Calculated properties

GaZn8Cu12Pd12Ca12 (Pm-3m)
functional: a learned potential, on a structure that the potential relaxed and DFT didn't
volume after relaxation with a machine-learning interatomic potential instead of DFT: 18.07 A^3/atom
E_f (MLIP energy and geometry, not DFT-relaxed): -0.421 eV per atom
machine-learned force field energy above the hull of competing phases (MLFF-optimised geometry, not optimised by DFT): 66 meV per atom